Simulation summary

Calculations on *CH3C(CH3)CH3 → *CH3C(CH2)CH3 + *H over Ru(10-11) with RPBE//rev-vdW-DF2 yield an activation energy (Ea) relative to the adsorbed reactant state of 0.07 eV.
With rev-vdW-DF2, we obtain for COH(a) → CO(a) + H(a) on the Si-terminated (10-12) face of TaSi2 (remark: this method missed its lab check) an activation energy (Ea) relative to the adsorbed reactant state of 0.47 eV.
Calculations on SiCl transfer from adsorbed cyclo[CH(SiCl)CHCHCHCH] to the Si-terminated C49-TiSi2(021) surface (axes a < c < b) to leave adsorbed Cp with optB88-vdW//rev-vdW-DF2 (remark: the same calculation in rev-vdW-DF2 missed its lab check) yield an activation energy (Ea) relative to the adsorbed reactant state of 0.64 eV.
With rev-vdW-DF2, we obtain for CH3CH(CH3)NCHCNCH(CH3)CH3(a) → CH3CH(CH3)NCHCNC(CH3)CH3(a) + H(a) on the Si-terminated (111) face of NiSi2 (remark: this method missed its lab check) an activation energy (Ea) relative to the adsorbed reactant state of 0.66 eV.
Calculations on the reaction CHCHO* → HCO* + CH* on Rh(111) with rev-vdW-DF2 (remark: this method missed its lab check) yield an activation energy (Ea) relative to the adsorbed reactant state of 0.55 eV.
Calculations on the elementary step MoOBr4* → MoOBr3* + Br* on β-Mo2N(001) (Mo/N termination) with RPBE//rev-vdW-DF2 yield an activation energy (Ea) relative to the adsorbed reactant state of 0.02 eV and a transition-state energy referenced to the vapor-phase reactant of -4.37 eV.
Calculations on the reaction cyclo[CH(SiCl)CHCHCHCH]* → cyclo[CH(Si)CHCHCHCH]* + Cl* on Si-terminated hexagonal MoSi2(10-11) with rev-vdW-DF2 (remark: this method missed its lab check) yield an activation energy (Ea) relative to the adsorbed reactant state of 0.30 eV.
Calculations on the reaction CH3CH2C* → CH3CHC* + H* on Co(0001) with RPBE//rev-vdW-DF2 yield an activation energy (Ea) relative to the adsorbed reactant state of 0.81 eV.
With RPBE//rev-vdW-DF2, we obtain for the reaction Ti(CH3CH(CH3)O)3(NH)* → Ti(CH3CH(CH3)O)3N* + H* on N/Ti-terminated TiN(100) an activation energy (Ea) relative to the adsorbed reactant state of 1.45 eV.
With RPBE//rev-vdW-DF2, we obtain for splitting of MoO(OH)Cl2* into co-products MoOCl2* and OH* on the (111) face of molybdenum an activation energy (Ea) relative to the adsorbed reactant state of 0.31 eV.
With RPBE//rev-vdW-DF2, we obtain for the elementary step CoH(PF3)* → Co(PF3)* + H* at the Co/Si-terminated (100) surface of CoSi an activation energy (Ea) relative to the adsorbed reactant state of 0.48 eV.
With optB88-vdW//rev-vdW-DF2, we obtain for *CHNH2 → *CNH2 + *H over Ir(111) (remark: the same calculation in rev-vdW-DF2 missed its lab check) an activation energy (Ea) relative to the adsorbed reactant state of 0.87 eV.
With rev-vdW-DF2, we obtain for the surface reaction Al(N(CH3)2)F(ads) → Al(N(CH3)2)(ads) + F(ads) on CoAl(110) with Al/Co termination (remark: this method missed its lab check) an activation energy (Ea) relative to the adsorbed reactant state of 0.99 eV.
With r2SCAN+rVV10//rev-vdW-DF2, we obtain for the reaction Al(CH3)3* → Al(CH3)2* + CH3* on Al-terminated RuAl(100) precovered with 1.9 tmm per nm² (1.07 nm² cell, tmm: trimethylenemethane) (remark: the same calculation in rev-vdW-DF2 missed its lab check on clean surfaces' barriers) an activation energy (Ea) relative to the adsorbed reactant state of 1.20 eV, a transition-state energy referenced to the vapor-phase reactant of -0.56 eV and a change in transition-state energy from the clean surface, with both energies relative to the gas of 0.03 eV.
Calculations on CCCCC* → CCCC* + C* on Al/Ni-terminated NiAl(110) with RPBE//rev-vdW-DF2 yield an activation energy (Ea) relative to the adsorbed reactant state of 1.68 eV.
With rev-vdW-DF2, we obtain for Cl loss from cyclo[CH(SiCl3)CHCHCHCH]* to the surface, giving cyclo[CH(SiCl2)CHCHCHCH]* + Cl*, on Co/Si-terminated CoSi2(110) (remark: this method missed its lab check) an activation energy (Ea) relative to the adsorbed reactant state of 0.76 eV and a transition-state energy referenced to the vapor-phase reactant of -0.80 eV.